| compound | space group | functional | electronic DOS in a window of about ±0.4 eV centered on the Fermi energy [states/eV per atom] | DOS spin polarization near EF [%] | highest spin moment of any atom [μB] |
|---|---|---|---|---|---|
| monoclinic RuMnP4 | P2/m | r²SCAN | 0.266 | -81.54 | 1.245 |